ωB97X-D3(BJ) run on gaseous MoO2Cl(NMe2)⁺, doublet, cation of: chloro(dimethylamido)dioxomolybdenum finished: Hirshfeld spin population ρ_spin(Cl) = 0.02, dimethylamido ligand spin population from Hirshfeld analysis = 0.93
ωB97X-D3(BJ) run on gaseous MoO2Cl(OEt)⁻, doublet, anion of: chloro(ethoxo)dioxomolybdenum finished: Hirshfeld spin population ρ_spin(Cl) = 0.07, Hirshfeld ρ_spin(OEt) = 0.08